Simulation summary

Calculations on a Se vacancy defect in BaAsSe3 in P21/c, #14 (crystallographic site 4e, x/a = 0.36, y/b = 0.5, z/c = 0.27) with DD-RSH-CAM yield a (+2/+1) double donor level above the valence band of 0.10 eV, a (+2/+1) double donor level below the conduction band of 2.76 eV, a (+1/0) donor level above the valence band of 0.38 eV and a donor ionization energy (+1/0) of 2.48 eV.
With r2SCAN meta-GGA, we obtain for a (0001)-oriented surface of Ba3LaRu2O9 in P63/mmc, #194 (terminated by half a plane of La, with 3 O beneath) an energy of occupied surface states above the valence band maximum of 0.17 eV and an azimuthally averaged tensile surface stress of 0.7 N/m.
Calculations on a dilute Si solute in AlB2-type ZrB2 with r2SCAN meta-GGA (remark: it replaces B; with a chemical potential of -1.59 eV for the replaced atom) yield a ΔH_sol (elemental solute reference) of 0.60 eV.
With HSE06 hybrid DFT, we obtain for a random alloy of W0.5Mo0.5O3 in P21/c, #14 a calculated E_gap with SO coupling of 2.76 eV and a calculated bandgap bowing coefficient b of 0.30 eV.